Computed values

Crystal	Space group	Case	Theory	Remark	Result
BaCoTe2O8	C2/m	-	HSE06	-	largest spin moment on one atom 2.689 μB
BaAgSi	Immm	(100) slab, film 4.5 angstroms in thickness	BLYP	doubtful: it includes the strain energy of another functional's geometry	surface energy 0.51 J/m2
LuSeO3F	P2_1/m	H incorporated on the O sublattice (3-fold site), 1/12 substitution	r2SCAN+D3(BJ)-ATM	-	net spin moment of the cell 1 μB
La5Pb3Sb	P6_3/mcm	Sn incorporated on the Pb sublattice, Sn doping level: 16.7%	r²SCAN	-	density of states within about 0.4 eV of the Fermi level 0.669 states/eV per atom
K2HgCl4	C2/m	(001) surface, 6.9 Å film	HSE06	-	electron affinity 2.40 eV
Ti4Ni2P3	Amm2	-	r²SCAN	-	lattice constant a 3.460 Å; lattice constant b 10.77 Å; lattice constant c 6.315 Å; density 5.668 g/cm³; mean distance to the nearest neighbour 2.395 Å; shortest distance between two atoms 2.302 Å
In2Sn5	Immm	-	GAM	doubtful: it includes the strain energy of another functional's geometry	formation energy 0.07 eV/atom
AlBN2	P3m1	Ge incorporated on the B sublattice, 1/9 substitution	r²SCAN	-	substitution energy 2.81 eV